First-principles data

We ran r²SCAN on AuScSi (No. 62) and found that its states at Fermi level with spin-orbit coupling is 0.18 per eV per atom. When In3CuIr2Mg3 (No. 189) is calculated with r²SCAN, the states at Fermi level with spin-orbit coupling is 0.41 per eV per atom. We ran r²SCAN on InPt3Rh (No. 63) and found that its states at Fermi level with spin-orbit coupling is 0.79 per eV per atom. We ran r2SCAN+rVV10 on TlRhNpS3 (P21/m) and found that its states at Fermi level with spin-orbit coupling is 0.38 per eV per atom. When Bi3Sr5 (No. 193) is calculated with r2SCAN+rVV10, the states at Fermi level with spin-orbit coupling is 0.04 per eV per atom. When In2Pt3Pd3 (No. 47) is calculated with r²SCAN, the states at Fermi level with spin-orbit coupling is 0.72 per eV per atom. We ran r²SCAN on ordered PdSn0.5Ge0.5 (No. 26) and found that its states at Fermi level with spin-orbit coupling is 0.27 per eV per atom. We ran r²SCAN on HfTi2 (P6/mmm) and found that its states at Fermi level with spin-orbit coupling is 0.57 per eV per atom and its cohesive energy with spin-orbit coupling is 5.13 eV/atom. We ran r2SCAN+rVV10 on Bi2AuAs (No. 166) and found that its states at Fermi level with spin-orbit coupling is 0.44 per eV per atom. We ran r²SCAN on Au4AgCu3 (No. 51) and found that its states at Fermi level with spin-orbit coupling is 0.26 per eV per atom. We ran r²SCAN on PtIrMgSc (No. 99) and found that its states at Fermi level with spin-orbit coupling is 0.18 per eV per atom and its cohesive energy with spin-orbit coupling is 5.27 eV/atom. When La21Mo8C12Bi7 (Fm-3m) is calculated with r²SCAN, the states at Fermi level with spin-orbit coupling is 0.61 per eV per atom. We ran r2SCAN+rVV10 on Rb3ZrSb2Te6 (C2/m) and found that its states at Fermi level with spin-orbit coupling is 0.21 per eV per atom. When Pt4LaSi12 (No. 204) is calculated with r²SCAN, the states at Fermi level with spin-orbit coupling is 0.54 per eV per atom and the cohesive energy with spin-orbit coupling is 5.19 eV/atom. We ran r²SCAN on Tl2AuMg3La3 (No. 189) and found that its states at Fermi level with spin-orbit coupling is 0.92 per eV per atom. We ran r2SCAN+rVV10 on Pu2Tl2Br7 (No. 65) and found that its states at Fermi level with spin-orbit coupling is 0.85 per eV per atom. When Sn2InPt2 (No. 194) is calculated with r²SCAN, the states at Fermi level with spin-orbit coupling is 0.34 per eV per atom. When PtPd4Sc (No. 65) is calculated with r²SCAN, the states at Fermi level with spin-orbit coupling is 0.89 per eV per atom. When MnAu3 (P4/mmm) is calculated with r²SCAN, the states at Fermi level with spin-orbit coupling is 0.33 per eV per atom. We ran r²SCAN on GaZn3Ir2Sr2 (No. 8) and found that its states at Fermi level with spin-orbit coupling is 0.51 per eV per atom. We ran r²SCAN on LaPt2Cu3 (Cmmm) and found that its states at Fermi level with spin-orbit coupling is 0.32 per eV per atom and its cohesive energy with spin-orbit coupling is 4.92 eV/atom. We ran r²SCAN on Ti5GeSb2 (No. 140) and found that its states at Fermi level with spin-orbit coupling is 0.80 per eV per atom. When CuMnNpS4 (Imma) is calculated with r²SCAN, the states at Fermi level with spin-orbit coupling is 0.28 per eV per atom. When AgTa4Se6S2 (C2/m) is calculated with r2SCAN+rVV10, the states at Fermi level with spin-orbit coupling is 0.34 per eV per atom.